* Fr2KGaCl6 (Fm-3m): PBEsol incompressibility 20 GPa
* Hf3Mo2Se9Te (P3m1): HSE06 (remark: doubtful: it includes the strain energy of another functional's geometry) ΔHf -0.98 eV/atom